Simulation summary

Compound & Space group & Case & Functional & Result \\
\hline
W5Mo7 & P2/m & face: (0 1 0) & DFT-r2SCAN & γ_(010) for the most stable termination 3.05 J/m2; electron work function ϕ of the (010) facet in its energetically favoured termination 4.50 eV \\
perovskite CaO$_{3}$Ti & Pnma & face: (0 1 0) & DFT-r2SCAN & γ_(010) for the most stable termination 1.18 J/m2 \\